Simulation summary

1. LaNiSiN in #129: r2SCAN meta-GGA density of states N(E) averaged over approximately E<sub>F</sub> ± 0.4 eV 0.436 states/eV per atom